Calculated properties

With MS1, we obtain for Zr3ON (R3c) (remark: doubtful: it includes the strain energy of another functional's geometry) an energy of mixing from Zr3O2 and Zr3N2 in the R-3c structure of -9.580 meV/atom.
Calculations on a (101)-oriented surface of terbium oxytelluride (Tb2O2Te) (I4/mmm) (7.4 Å thin film) with DFT (PBEsol) yield a density of states within about 0.2 eV of the Fermi level of 2.447 states/eV per atom, a spin polarisation near the Fermi level of -99.91 % and a largest spin moment on one atom of 5.788 μB.
Calculations on intermetallic Zn13Al2 (R-3m) with HISS yield a density of states within about 0.4 eV of the Fermi level of 0.244 states/eV per atom.
With rVV10, we obtain for a 2D form of diindium pentatelluride(II) (layer count 1) a formation energy of -0.07 eV/atom.
Calculations on a (010)-oriented surface of hafnium titanium germanide Hf2Ti3Ge4 (P2_1/c) (10.3 Å thin film) with r2SCAN+SOC (remark: doubtful: it includes the strain energy of another functional's geometry) yield a surface energy of 2.18 J/m2.
Calculations on a (001)-oriented surface of aluminum (Al) (12.0 Å thin film) with rSCAN yield a density of states within about 0.2 eV of the Fermi level of 0.384 states/eV per atom.
Calculations on a 2D form of iron rhodium selenide FeRhSe2 (P-4m2) (N = 3 layers) with r2SCAN+D3(BJ) yield a mean distance to the nearest neighbour of 2.358 Å, a height between the outermost atoms of 13.48 Å and a mean spacing of the layers of 5.338 Å.
Calculations on Va_Li^{×} (site 3 of 3) in lithium copper chloride Li3CuCl4 (R3m) (32-atom simulation cell, with respect to the elemental phases) with r2SCAN meta-GGA yield a formation energy of 3.24 eV.
Calculations on Sc substituting for Mo in WC-type MoN (P-6m2) (12.5% Sc) with MS-B86bl yield a density of states within about 0.4 eV of the Fermi level of 0.437 states/eV per atom.
With r2SCAN meta-GGA, we obtain for Ba5SrZn6Ga2 (P1) (middle pair) a lattice constant a of 6.169 Å, a lattice constant b of 9.450 Å, a lattice constant c of 15.18 Å and a shortest distance between the two Sr atoms of 4.681 Å.
With r2SCAN meta-GGA, we obtain for Zn_Al in platinum aluminum silicide Pt5AlSi (P4/mmm) (1/4 substitution) a density of states within about 0.4 eV of the Fermi level of 0.472 states/eV per atom.
Calculations on Li_i^{×} in magnesium cobalt tungsten oxide Mg2CoWO6 (R3) (simulation box of 40 atoms) with HSE06 hybrid DFT yield a theoretical widest gap near the Fermi level of 2.868 eV, a theoretical gap between filled and empty levels of 0.208 eV, a net spin moment of the cell of 11 μB and a largest spin moment on one atom of 2.653 μB.
With HSE06+BSE, we obtain for a (100)-oriented surface of silver chloride (AgCl) (P4_2/mnm) (3.5 Å thin film) a binding energy of the lowest direct exciton of 1.666 eV and an energy of the lowest bright exciton of 1.597 eV.
Calculations on Ti_Zr^{×} in hafnium zirconium titanium silicide HfZr4TiSi4 (P4/m) (simulation box of 30 atoms) with SCAN+rVV10 yield a density of states within about 0.4 eV of the Fermi level of 0.757 states/eV per atom.
Calculations on a (0001)-oriented surface of intermetallic Fe3Ni (R-3m) (5.7 Å thin film) with HSE06 hybrid DFT yield a theoretical band gap of 0.00 eV.
Calculations on a neutral Al-on-Ru antisite (site 2 of 2) in Ru2CoAl3 (P4/nmm) (24-atom cell) with DFT (PBEsol) yield a density of states within about 0.4 eV of the Fermi level of 0.397 states/eV per atom.
Calculations on Zn_Al (site 4 of 4) in intermetallic WMoPtAl9 (P312) (1/27 substitution) with BEEF-vdW yield a density of states within about 0.4 eV of the Fermi level of 0.464 states/eV per atom.
Calculations on Sb_Y in AlB2-type yttrium disilicide (1/8 substitution) with r2SCAN+D3(BJ)-ATM (remark: doubtful) yield a substitution energy of 4.73 eV.
Calculations on In substituting for Ge in Ru4GeSi3 (P4/mmm) (1 in 4) with HSE06 hybrid DFT yield a density of states within about 0.4 eV of the Fermi level of 0.137 states/eV per atom.
Calculations on a (110)-oriented surface of intermetallic AgZnGa (I4mm) (12.2 Å thin film) with r2SCAN meta-GGA yield a work function of 4.29 eV.
With HSE06 hybrid DFT, we obtain for LaY3Cu4S4Te4 (P1) an elastic Debye temperature of 260.8 K.
Calculations on Gd_La in lanthanum iridium gallium silicide La2Ir4GaSi3 (C222) (1/6 substitution) with DFT (PBEsol) yield a lattice constant a of 5.884 Å, a lattice constant b of 5.884 Å, a lattice constant c of 10.04 Å, a mean distance from the doped site to its 16 nearest neighbours of 3.200 Å and a change in volume per atom of -0.733 %.
With GAM, we obtain for O_N in zirconium titanium nitride Zr3TiN (R-3m) (1/7 substitution) a substitution energy of -2.29 eV.
Calculations on a (0001)-oriented surface of intermetallic Pt3Al2 (P6_3/mmc) (13.0 Å thin film) with SOGGA yield a density of states within about 0.2 eV of the Fermi level of 0.352 states/eV per atom.